{"compound": "GaPd5P", "space_group": "P4/mmm, #123", "method": "r2SCAN, with independent particles", "extinction coefficient k of the film at 193 nm": 1.48, "optical constant n of the film at a wavelength of 193 nm": 1.72}
{"compound": "RbRhBi3", "space_group": "I4mm", "method": "r2SCAN+rVV10, for the best-conducting or the mean polarisation", "remark": "above a zero of ε1 at 1.34 eV that is too damped to count", "lowest plasmon resonance energy (max-conductivity or avg. polarization) [eV]": 11.50}